DFT results

| Compound | Space group | Case | Theory | Remark | Result |
|---|---|---|---|---|---|
| cubic VMnRuZn | F-43m, #216 | - | DFT (PBEsol) | doubtful | lowest zone-center optical phonon frequency (negative if imaginary) 209.2 cm-1 |
| RhCo | P3m1 | - | hybrid DFT (HSE06) | - | density of states N(E) averaged over approximately EF ± 0.4 eV 0.464 states/eV per atom; degree of spin polarisation around EF -33.96 %; maximum atom-resolved spin moment 2.424 μ_B |
| ZnHg4Se2Te3 | Cm | - | hybrid DFT (HSE06) | doubtful: it includes the strain energy of another functional's geometry | mixing energy relative to Zn5Se2Te3 and Hg5Se2Te3 in the Imm2 structure 4.233 meV atom⁻¹ |
| AuCu4 | I4/m | (110) surface, 12.4 Å film | r²SCAN+SOC | - | electron work function 4.31 eV |
| monoclinic Pb4SnSe2Te3 | C2/m, #12 | I-on-Te substitution (ITe) (site 2 of 2), 1 out of 9 | PET-MAD-S 1.6 (machine-learned potential) | - | ΔE_sub -0.17 eV |
| orthorhombic Fe7Co | Fmmm, #69 | - | EAM (force field) | - | cell volume per atom 11.7 Å3/atom |
| monoclinic In3AlSe6 | Cm, #8 | Sn-on-In substitution (SnIn) (4-fold site), 1 out of 12 | rVV10 | doubtful | ΔE_sub 0.35 eV |
| tetragonal CrP | I41md, #109 | (100) surface, 9.0 Å thick layer | DFT (r2SCAN) | - | density of states N(E) averaged over approximately EF ± 0.2 eV 0.578 states/eV per atom; degree of spin polarisation around EF 20.59 %; maximum atom-resolved spin moment 3.405 μ_B |
| rhombohedral MgLaPt4Al2 | R-3m, #166 | neutral Pt self-interstitial (Pt_i), 32-atom supercell | optB88-vdW | - | density of states N(E) averaged over approximately EF ± 0.4 eV 0.384 states/eV per atom |
| CaRuP | P4/nmm | (100) surface, 12.1 Å film | DFT (r2SCAN) | - | mean nearest-neighbor separation 2.508 Å; extent of the slab's atomic coordinates along the surface normal 11.17 Å; shortest interatomic distance 2.295 Å |
| tetragonal Ge2TeSe | P4/mmm, #123 | - | vdW-DF3-opt2 | - | cell volume per atom 24.5 Å3/atom |
| Cr3Si-type Mo3Pt | - | Ni-on-Pt substitution (NiPt), 1 out of 8 | DFT (r2SCAN) | - | lattice parameter a 4.970 Å; average distance from the impurity site to the 12 nearest atoms 2.722 Å; change in cell volume per atom -0.877 % |
| La2Cu9Mn3As7 | P-6 | - | PBEsol+DMFT | not the ground state | maximum long-time d-shell magnetic moment in the paramagnetic phase 3.670 μ_B; max. instantaneous d moment 3.785 μ_B |
| FrAuI2Cl | I4/mmm | (100) surface, 16.2 Å film | DFT (PBEsol) | - | calculated bandgap 0.95 eV |
| monoclinic K2HSBr | P21/m, #11 | (010) surface, 9.6 Å thick layer | hybrid DFT (HSE06) | - | calculated bandgap 4.09 eV |
| cubic TiTaNbRh | F-43m, #216 | (110) surface, 4.5 Å thick layer | MACE-MPA-0 (machine-learned potential) | - | surface energy 2.08 J/m^2 |
| orthorhombic ScGe2 | Cmcm, #63 | (100) surface, 5.8 Å thick layer | PET-OMat-S (machine-learned potential) | - | surface energy 1.35 J/m^2 |
| chalcopyrite CuGaSe2 | - | Pt-on-Cu substitution (PtCu), Pt doping level: 10% | DFT (r2SCAN) | - | net spin magnetisation per cell 1 μ_B; maximum atom-resolved spin moment 0.406 μ_B |
| orthorhombic BaMgAg | Pnma, #62 | (001) surface, 17.9 Å thick layer | hybrid DFT (HSE06) | doubtful: it includes the strain energy of another functional's geometry | surface energy 0.52 J/m^2 |
| cubic MoAl12 | Im-3, #204 | Ni-on-Al substitution (NiAl), Ni doping level: 8.33% | DFT (PBEsol) | - | density of states N(E) averaged over approximately EF ± 0.4 eV 0.503 states/eV per atom |
| Ge5S2Se2Te | R3m | (11-20) surface, 7.8 Å film | DFT (r2SCAN) | - | E_vac − E_VBM 5.10 eV |
| CrP4 | - | thin film exposing the (001) face, thickness t ≈ 11 Å | DFT (PBEsol) | - | net spin moment 0.11 μB/atom |
| tetragonal Pt4Ni3Ga | I4/mmm, #139 | - | DFT (PBEsol) | - | net spin moment 0.30 μB/atom |
| monoclinic Fe4Pd3Ni | C2/m, #12 | - | SevenNet-0 (machine-learned potential) | without LO-TO splitting | maximum zone-center phonon frequency (no LO-TO splitting) 232 cm-1 |